## CuPt-ordered InAlP2 (space group R3m), (11-20) surface, 4.0 Å film
DFT-PBE results
electron affinity: 3.7 eV

## zinc-blende aluminum arsenide, (110) slab, 18.1-Å-thick slab
r2SCAN+D3(BJ) results
electron affinity: 4.3 eV
expt.: AlAs (zincblende, F-43m): electron affinity = 3.5 eV (298 K)

## ordered Sc0.25In0.5Al0.25N, (010) thin film, slab thickness of about 8 Å, indexed in the ordered cell, N atoms nearest the surface replaced with Sb
PBE+rVV10L results
electron affinity: 4.4 eV

## ordered Cd0.5Zn0.5Cl2 (space group #12), 2D form, 2-layer
PBE+D3 results
electron affinity: 3.9 eV

## HfSSe (space group #156), 2D form, 4-layer
DFT-PBE results
remark: doubtful
electron affinity: 5.2 eV

## wurtzite cadmium selenide (space group #186), (10-10) slab, 18.6-Å-thick slab
DFT (r2SCAN) results
electron affinity: 4.5 eV
expt.: CdSe (wurtzite, P63mc): electron affinity = 4.95 eV (300 K)

## Al2PSb (space group P3m1), (11-20) surface, 6.1 Å film
HSE06@PBE results
electron affinity: 4.3 eV

## MnPbCl2I2 (space group #10), 2D form, 2-layer
PBE+D3(BJ) results
electron affinity: 4.1 eV